PBE+D3(BJ) predicts that the point defect Te_Bi in cubic Na3Bi (1-in-8 replacement) (remark: doubtful: it includes the strain energy of another functional's geometry) has a substitution energy of -0.72 eV.
PBE predicts that the point defect Fe_Al (next to 8 Al, 3 Hf and 1 Nb) in HfNbAl6 intermetallic in C2/m, monoclinic (1-in-18 replacement) has a substitution energy of 1.00 eV.
PBE predicts that Ta substituting for Ti in TiNi3As4 in P-3m1 (1 in 4) (remark: doubtful: it includes the strain energy of another functional's geometry) has a substitution energy of 0.91 eV.
PBE predicts that B substituting for Si (site 2 of 2) in HfZrSi2O8 in I-4m2 (1 in 8) has a substitution energy of 3.71 eV.
PBEsol predicts that the point defect In_Pb in clausthalite (PbSe) (1-in-16 replacement) (remark: doubtful) has a substitution energy of 0.50 eV.
PBEsol predicts that the point defect S_Cl in cesium zinc chloride (Cs4ZnCl6) in Im-3m, cubic (1-in-18 replacement) has a substitution energy of 3.16 eV.
PBE+D3 predicts that the point defect Ga_Hg (site 1 of 4) in ordered Cd0.25Hg0.75Te in Pmm2, orthorhombic (1-in-12 replacement) (remark: doubtful: it includes the strain energy of another functional's geometry) has a substitution energy of -0.24 eV.
PBE predicts that the point defect Zn_Al in BAlP2 in P3m1, trigonal (1-in-9 replacement) has a substitution energy of 0.64 eV.
RPBE predicts that the point defect Ag_Pt in PtCuAl4 intermetallic in I422, tetragonal (1-in-4 replacement) (remark: doubtful: it includes the strain energy of another functional's geometry) has a substitution energy of 2.44 eV.
PBEsol predicts that the point defect Lu_Gd in GdCo5 intermetallic in P6/mmm, hexagonal (1-in-6 replacement) (remark: not the ground state) has a substitution energy of -0.31 eV.
PBEsol gives the point defect Pb_Si in beta-tin Si (1-in-32 replacement) a substitution energy of 1.15 eV.
PET-OMat-S (machine-learned potential) predicts that the point defect Nb_Ti (site 1 of 2) in Ti3CN2 in C2/m, monoclinic (1-in-15 replacement) has a substitution energy of 1.35 eV.